Simulation summary

Formula	Case	Theory	Remark	Result
*CHCHCHCHCHO → *CHCHCHCCHO + *H over Ir(111)	-	harmonic transition-state theory on rev-vdW-DF2	this method missed its lab check on barriers	log10 of the forward rate constant in s⁻¹ (200 °C) 9.2; log10 of the forward rate constant in s⁻¹ (300 °C) 10.0; log10 of the forward rate constant in s⁻¹ (400 °C) 10.5; log10 of the backward rate constant in s⁻¹ (300 °C, per site at unit coverages) 6.5
the reaction BHCl2* → BHCl* + Cl* on Mo(111)	-	harmonic transition-state theory on rev-vdW-DF2	this method missed its lab check on barriers; a reactant or product has no intact minimum; further bonds break past the saddle	log10 of the forward rate constant in s⁻¹ (200 °C) 11.9; log10 of the forward rate constant in s⁻¹ (300 °C) 12.1; log10 of the forward rate constant in s⁻¹ (400 °C) 12.3; log10 of the reaction probability per collision from the gas (300 °C) 0.0
*CH3CH(CH3)OH → *CH3CH(CH2)OH + *H over Ru(0001)	-	harmonic transition-state theory on RPBE//rev-vdW-DF2	-	log10 of the forward rate constant in s⁻¹ (200 °C) 4.4; log10 of the forward rate constant in s⁻¹ (300 °C) 5.7; log10 of the forward rate constant in s⁻¹ (400 °C) 6.7; log10 of the backward rate constant in s⁻¹ (300 °C, per site at unit coverages) 6.8; log10 of the reaction probability per collision from the gas (300 °C) -11.0
the reaction SiHF* → SiF* + H* on Rh(111)	-	harmonic transition-state theory on optB88-vdW//rev-vdW-DF2	the same calculation in rev-vdW-DF2 missed its lab check on barriers; the saddle is mainly another motion than the bond's breaking	log10 of the forward rate constant in s⁻¹ (200 °C) 12.1; log10 of the forward rate constant in s⁻¹ (300 °C) 12.2; log10 of the forward rate constant in s⁻¹ (400 °C) 12.2; log10 of the backward rate constant in s⁻¹ (300 °C, per site at unit coverages) 5.2
reaction Ni(CH2CHCH2)(Cp)* → Ni(CH2CHCH2)* + (Cp)* on Al/Ni-terminated NiAl(110) precovered with 12.8 Al per nm²	surface cell area 0.94 nm²	harmonic transition-state theory on RPBE//rev-vdW-DF2	DFT didn't follow the whole path	log10 of the forward rate constant in s⁻¹ (200 °C) 7.2; log10 of the forward rate constant in s⁻¹ (300 °C) 8.2; log10 of the forward rate constant in s⁻¹ (400 °C) 9.0; log10 of the reaction probability per collision from the gas (300 °C) -9.8